Calculated properties

At the AM05 level, triclinic In4NPAs2 (P1, no. 1) (Cm configuration, 54% heteroatomic pairs) shows an energy difference ΔE with respect to the Cm arrangement having 46% dissimilar-atom pairs of -17.91 meV atom⁻¹.
At the DFT-LDA level, triclinic Ga4PAsSb2 (P1, no. 1) (P1 configuration, 54% heteroatomic pairs) shows an energy difference ΔE with respect to the Cm arrangement having 46% dissimilar-atom pairs of -22.96 meV atom⁻¹.
At the DFT-LDA level, InGaAl2Sb4 (P1) (P1 order with 58% unlike pairs) (remark: doubtful: it includes the strain energy of another functional's geometry) shows an energy difference ΔE with respect to the Cm arrangement having 46% dissimilar-atom pairs of -0.152 meV atom⁻¹.